the NiGe(010) surface (space group Pmmn, #59) (6.7-Å-thick slab) was studied in r2SCAN (remark: doubtful: it includes the strain energy of another functional's geometry), where its surface energy per unit area equals 1.2 J m⁻².
the C54 TiSi2(001) surface (10.6-Å-thick slab) was studied in PBEsol, where its surface energy per unit area equals 2.1 J m⁻².
the loellingite FeAs2(100) surface (5.2-Å-thick slab) was studied in PBEsol, where its surface energy per unit area equals 1.4 J m⁻².
the AlIn2ScN4(010) surface (space group Cm, #8) (8.5-Å-thick slab) was studied in r2SCAN, where its surface energy per unit area equals 1.6 J m⁻².
Within SevenNet-l3i5 (machine-learned potential), the PdFe(11-20) surface (space group R-3m, #166) (5.3-Å-thick slab) is found to have a surface energy per unit area of 1.6 J m⁻².
Measurements on Al2O3 (R-3c) find a mean surface energy of 1 J/m² (from equilibrium with liquid nickel, sessile drop). Within MACE-MPA-0 (machine-learned potential), the (0001) surface of alpha-Al2O3 (space group R-3c) (4.4 Å film) is found to have a surface energy per unit area of 1.7 J m⁻².
Within PET-MAD-S 1.6 (machine-learned potential), the (11-20) surface of Ca2NCl (space group R-3m) (10.9 Å film) is found to have a surface energy per unit area of 1.0 J m⁻².
Within PBEsol, the NiAs-type CrTe(10-10) surface (10.5-Å-thick slab) is found to have a surface energy per unit area of 0.6 J m⁻².
Within r2SCAN, the B1 CaTe(001) surface (15.7-Å-thick slab) (remark: doubtful: it includes the strain energy of another functional's geometry) is found to have a surface energy per unit area of 0.3 J m⁻².
the WSiC2(11-20) surface (space group R3m, #160) (4.7-Å-thick slab) was studied in PBEsol (remark: doubtful: it includes the strain energy of another functional's geometry), where its surface energy per unit area equals 2.2 J m⁻².
Within PBE, the (11-20) surface of Ru2Ni (space group P-3m1) (5.3 Å film) (remark: doubtful: it includes the strain energy of another functional's geometry) is found to have a surface energy per unit area of 2.6 J m⁻².
the ZnZr2(100) surface (space group I4/mmm, #139) (6.6-Å-thick slab) was studied in r2SCAN (remark: doubtful: it includes the strain energy of another functional's geometry), where its surface energy per unit area equals 1.9 J m⁻².